{"compound": "KBCl4", "space_group": "P21/m", "method": "r2SCAN+rVV10", "modulus of elasticity in shear [GPa]": 4.9, "elastic modulus (E) [GPa]": 13.0, "Poisson's coefficient ν": 0.33, "density [g cm⁻³]": 2.01, "modulus of hydrostatic compression [GPa]": 12.1, "Ranganathan–Ostoja-Starzewski anisotropy index": 3.7}
{"compound": "Cu2 Ni6 V1", "space_group": "No. 189", "method": "r2SCAN", "ΔEf [eV/atom]": 0.02}
{"compound": "In1 Pt4 Sb3 Sr2", "space_group": "No. 115", "method": "r2SCAN", "lightness (L*)": 78, "color coordinate a*": -6, "yellowness (b*)": 15, "CIELAB chroma C*": 16}
{"compound": "Cr1 Ge1 Te3 Tl1", "space_group": "No. 11", "method": "r2SCAN+rVV10", "minimum germanium–tellurium bond distance d_min [Å]": 2.67, "minimum chromium–tellurium bond distance d_min [Å]": 2.72, "minimum thallium–germanium bond distance d_min [Å]": 3.32}
{"compound": "ThPo2Cl2", "space_group": "C2/m", "method": "r2SCAN+rVV10", "minimum thorium–chlorine bond distance d_min [Å]": 2.77, "distance between nearest polonium atoms [Å]": 3.04}
{"compound": "Ce2 Ni5 Zn2", "space_group": "No. 166", "method": "r2SCAN", "unscreened intraband plasma energy [eV]": 2.14, "minimum unscreened plasma energy over polarizations [eV]": 1.97, "energy of the lowest plasmon mode [eV]": 13.40, "−ε1/ε2 at 633 nm": 0.26, "solar absorptance of an opaque sample [%]": 36, "visible light transmittance of a 10 nm film [%]": 19}
{"compound": "Ag1 I1 O6 Ra2", "space_group": "No. 225", "method": "HSE06", "calculated min. direct gap [eV]": 1.82, "calculated band gap with SOC [eV]": 1.80, "calculated Eg^dir (with SOC) [eV]": 1.80}
{"compound": "C11H18O3S2", "space_group": "No. 5", "method": "r2SCAN+rVV10", "effective hole mass along a direction tilted 9° from the normal to the b–c plane [m0]": 11, "hole mass transverse to that direction [m0]": 22}
{"compound": "Li6UO6 (hexalithium uranate)", "space_group": "No. 166", "method": "r2SCAN", "ab-plane hole mass [m0]": 4.2, "m*h,∥c [m0]": 2.2}
{"compound": "Ag1 Ba1 Ge1 In2", "space_group": "No. 44", "method": "r2SCAN", "average volume of barium atoms by Bader partitioning [Å^3]": 28.0, "average volume of silver atoms by Bader partitioning [Å^3]": 24.5, "average volume of indium atoms by Bader partitioning [Å^3]": 26.2, "average volume of germanium atoms by Bader partitioning [Å^3]": 26.8}
{"compound": "Ag1 Cr5 S8", "space_group": "No. 11", "method": "r2SCAN", "hole mass 16° off [10−1] [m0]": 1.2, "hole effective mass along the b axis [m0]": 3.2, "hole mass 23° off [101] [m0]": 5.5}
{"compound": "Mg2Ir2Ga", "space_group": "P4/mbm", "method": "r2SCAN", "lightness (L*)": 81, "color coordinate a*": -5, "yellowness (b*)": 10, "CIELAB chroma C*": 11}
{"compound": "Al12 Ga6 Zn1", "space_group": "No. 148", "method": "r2SCAN", "3p orbital population per Al atom (occupied states)": 2.0, "mean energy of the filled aluminum 3p states measured from the Fermi level [eV]": -4.28}
{"compound": "Cr2 O12 Se4 Zn1", "space_group": "No. 7", "method": "r2SCAN+U", "calculated min. direct gap [eV]": 2.72}
{"compound": "Al1 Fe1 Ir1 Ru1", "space_group": "No. 216", "method": "r2SCAN", "saturation magnetic polarisation Js [T]": 0.90, "spin polarisation at the Fermi level [%]": 69}
{"compound": "Cu1 Fe1 Zn4", "space_group": "No. 65", "method": "r2SCAN", "3d-projected local density of states at the Fermi level per eV per iron atom": 0.71, "3d-projected local density of states at the Fermi level per eV per copper atom": 0.084, "3d-projected local density of states at the Fermi level per eV per zinc atom": 0.008}